| compound | space group | case | method | remark | result |
|---|---|---|---|---|---|
| MoF5* + Si* → MoF4* + SiF* at the Si-terminated (110) facet of Mo3Si with 8.9 Si per nm² already preadsorbed | - | simulation cell of 1.35 nm² in the surface plane | r2SCAN+rVV10//rev-vdW-DF2 | the same calculation in rev-vdW-DF2 missed its lab check on clean surfaces' barriers; only an estimate, as no saddle converged | reaction barrier referenced to the separately adsorbed reactants 0.70 eV |
| adsorbed Si3H8 → adsorbed SiH3SiHSiH3 + adsorbed H on Ni/Si-terminated NiSi(111) bearing 1.3 iPr-amd ligands per nm² | - | 1.54 nm² cell, iPr-amd: N,N'-diisopropylacetamidinate | RPBE//rev-vdW-DF2 | not checked against measurements; an adsorbed state may be short-lived; only a state on top of the layer, and a chemisorbed one may have been missed; it may split as it lands | reaction energy for separately adsorbed reactants and products -0.13 eV |
| the reactant complex of the gas-phase protolysis Hf(N(CH3)2)3Cp + N2H4 → Hf(N(CH3)2)3(NH2NH) + CpH | - | singlet | ωB97X-D3(BJ) | - | separation of the hydrogen and carbon atoms between which the reaction forms a bond 2.94 angstrom; bond order (Mayer) of the H–C bond formed on going from reactants to products 0.00 |
| rhombohedral MoS2 | - | Pt dopant on a Mo site (PtMo) | HSE | - | zero-phonon line energy E_ZPL for capture of an electron by the defect with charge 0 0.76 eV; Franck–Condon shift for electron capture at charge 0 0.07 eV; free-to-bound emission peak (radiative electron capture, initial q = 0) 0.70 eV; free-to-bound emission linewidth at 300 K (electron capture in charge state 0) 0.14 eV |
| dissociation of adsorbed CH2OH into adsorbed HCHO and adsorbed H on the Si-terminated (021) surface of ZrSi2 (c < a < b setting) | - | - | RPBE//rev-vdW-DF2 | not checked against measurements | reaction energy for separately adsorbed reactants and products -0.38 eV |
| GaInO4Zn | #10 | Re dopant on a Ga site (ReGa), Ga and Zn ordered in rows, charge +1, spin 3/2, about C1 symmetry, nucleus: In with 6 O at 2.13 to 2.25 Å, 3.7 Å from the atom with the most spin | DD-PBE0 on HSE06 geometries | - | Voronoi spin population of the atom 0.005 electrons |
| Al2MgO4 spinel | - | Pd dopant on a Mg site (PdMg) | r2SCAN with HSE06 band edges | - | minimum stable charge q_min -2 e |
| bare Ru(0001) | - | C atom (bonded to 2 H, O and C; one of 4 alike) of intact adsorbed Hf(OEt)4, coverage 0.63 per nm² | RPBE ΔSCF on r2SCAN+rVV10 geometries | its lab check passed, but had no case like this | C 1s core-level binding energy relative to E_F (calibrated against one experimental peak) 285.79 eV |
| SZn | #216 | S vacancy at the intrinsic stacking fault on (111), q = 0 | HSE06 on r2SCAN geometries | not checked against measurements | E_seg at the site nearest the fault plane, negative for binding -0.007 eV; segregation energy at the lowest-energy site near the fault (negative = bound) -0.014 eV |
| AlIr | #221 | complex formed by a vacancy on the Al sublattice and a N interstitial (V_Al–N_i) | r2SCAN + defect scattering theory | not checked against measurements; only metastable, as the same atoms are lower as a pair | residual resistivity per atomic percent in the dilute limit 40.4 μΩ cm per at.% |
| pristine Ge(100) in the p(2×2) asymmetric-dimer structure | - | band of the symmetric C-H stretch of CH3 bonded to N (the higher in wavenumber of 2 such; 2 modes per cell) at the reacting site after the step Hf(NEtMe)4 → Hf(NEtMe)3* + NEtMe*, lateral cell size 1.3 nm² | GGA-PBEsol | another conformer than in r2SCAN+rVV10; the product may have lower forms | intensity-weighted band centre (harmonic) 2889 cm-1 |
| GaN | - | complex formed by a vacancy on the N sublattice and a S dopant on a N site (VN–SN), total spin moment of 0 μB in the +2 charge state and 1 μB in the +1 charge state | DD-r2SCAN | the pair isn't bound at some charges; such values missed their lab check | emission FWHM at 0 K for hole capture in charge state +1 0.39 eV |
| zinc-blende Ge0.5Si0.5 | - | Cd dopant on a Si site (CdSi), ordered model, q = -2, n_def = 1×10²⁰ cm⁻³, without phonon-carrier scattering | PBEsol (partly with r2SCAN force constants) + T-matrix and Boltzmann transport | the same calculation in r2SCAN missed its lab check on dopants that give free carriers; the real, disordered material conducts heat much less well | mean inverse phonon lifetime at 0.5 THz from defect-induced force-constant changes alone 0.027 ns⁻¹; mean inverse phonon lifetime at 1 THz from defect-induced force-constant changes alone 0.48 ns⁻¹; mean inverse phonon lifetime at 1.5 THz from defect-induced force-constant changes alone 4.1 ns⁻¹; mean inverse phonon lifetime at 2 THz from defect-induced force-constant changes alone 140 ns⁻¹; mean inverse phonon lifetime at 3 THz from defect-induced force-constant changes alone 82 ns⁻¹; mean inverse phonon lifetime at 4 THz from defect-induced force-constant changes alone 66 ns⁻¹ |
| rhombohedral BaTiO3 | R3m | Sc on Ba's site | r²SCAN | - | Bader charge on Sc for defect charge state q = +1 2.08 e |
| 4H-SiC slab with SiO2-covered polar surfaces | - | added As atom (bonded to 3 O at 1.75 to 1.83 Å; 4.7 Å into the amorphous SiO2 from the interface at the Si face (0001) of 4H-SiC) at a Si dangling bond (backed by three O) with As in place of the Si (charge 0; 4.7 Å into the amorphous SiO2 from the interface at the Si face (0001) of 4H-SiC) in a stack | PBEsol ΔSCF on HSE06 geometries | atoms' shifts narrowly missed their lab check; one small model of the interface | difference of the As 3d binding energy from that of gaseous AsH3 (the solid's counted from the valence band maximum of 4H-SiC, and the gas's from the vacuum level) -5.54 eV |
| SiH2(SiH3)-H + HF + H3O⁺ (aq), Si-H bond cleavage (Si cluster) | - | 3 extra explicit H2O, [preassociated etchant] = 1 M, direct route, no adduct | r2SCAN-D4/SMD//B3LYP-D4 | this method missed its lab check | overall free-energy barrier ΔG‡ (25 °C, largest climb from the reactants or any earlier minimum) 88.2 kJ/mol; lg(k/s⁻¹) per bond from Eyring theory at 25 °C and c(preassociated etchant) = 1 mol/L -2.7 |